crystal & space group & system & functional & remark & lowest Γ-point phonon frequency excluding acoustic modes (imaginary reported as negative) [cm⁻¹] \\
\hline
BaGeF$_6$ & R$\bar{3}$m & +1.6% biaxial strain in the (0001) plane & DFT-PBE & - & 58.24 \\
AgAl$_3$ & P4/mmm & -3% biaxial strain in the (001) plane & EAM (force field) & - & 91.64 \\
InGaPAs & R3m & +1.5% uniaxial strain along [0001], other dimensions held & DFT-PBEsol & - & 56.56 \\
Lu & P63/mmc & - & MACE-MPA-0 (machine-learned potential) & - & 52.61 \\
FeCoPt3Ni3 & Pmm2 & - & PET-OMat-S (machine-learned potential) & - & 86.04 \\
SnGeO4 & Cmmm & +2.25% shear strain between [100] and [001] & DFT-PBEsol & - & 113.8 \\
CrMoN$_2$ & P4/mmm & - & PET-OMat-S (machine-learned potential) & - & -223.5 \\
ScAlBN$_3$ & P3m1 & - & DFT (r2SCAN) & - & -76.62 \\
Pb$_2$Sn$_2$SeTe$_3$ & P4/mmm & - & MACE-MPA-0 (machine-learned potential) & - & -87.21 \\
SnPtS2Se2 & C2/m & - & rVV10 & - & 78.36 \\
half-Heusler CuMnSb & - & - & DFT-PBE & not the ground state & 144.5 \\
In$_2$GaAl$_3$N$_3$As$_3$ & Cm & - & SevenNet-l3i5 (machine-learned potential) & - & 70.05 \\